First-principles data

Formula  System  Functional  Remark  Result
zinc blende ZnO with Na on 4.17% of the cation sites and compensating vacancies on 2.08% of the O sites  stress-free, one quasi-random Zn46Na2O47 cell  PBEsol  not checked against measurements  lattice constant a 4.570 angstrom
perovskite CaTiO3 with 1 La_Ca and 1 Li_Ca substitutions in 8 formula units  most stable configuration found, stress-free, Pm symmetry, pseudocubic setting (a ≤ b ≤ c)  LDA  not checked against measurements  a 3.767 angstrom; lattice parameter b 3.767 angstrom; lattice constant c 3.793 angstrom; unit-cell volume per formula unit (V/Z) 53.81 Å3